compound  space group  theory  result
ditantalum pentoxide  Pmmn, orthorhombic  hybrid DFT (HSE06)  distance from tantalum to the furthest atom in its first coordination sphere 2.195 Å
BiSeO  I4/mmm  hybrid DFT (HSE06)  calculated smallest direct gap 1.280 eV